DFT results

ScBiGa4Al2N8 (Pm) by LDA (remark: doubtful: it includes the strain energy of another functional's geometry) -> energy of mixing from BiGa2AlN4 and ScGa2AlN4 in the Ama2 structure 14.75 meV/atom